{"formula": "wurtzite GaN", "sg": "P6_3mc", "case": "Nb substituting for Ga, charge +1, spin 1/2, about C1 symmetry", "xc": "r2SCAN on HSE06 geometries", "spin population summed over all Ga atoms [electrons]": 0.10, "spin population summed over all N atoms [electrons]": 0.17, "spin population summed over all Nb atoms [electrons]": 0.73}
{"formula": "beta-Ga2O3", "sg": "C2/m", "case": "pair made of In substituting for Ga and S substituting for O, charge +1, spin 1/2, on the O site with 3 Ga at a mean 1.91 Å and the Ga site with 6 O at a mean 2.00 Å, about C1 symmetry", "xc": "DD-PBE0 on HSE06 geometries", "remark": "this charge is never the stable one", "spin population summed over all Ga atoms [electrons]": 0.00, "spin population summed over all In atoms [electrons]": 0.04, "spin population summed over all O atoms [electrons]": 0.49, "spin population summed over all S atoms [electrons]": 0.48}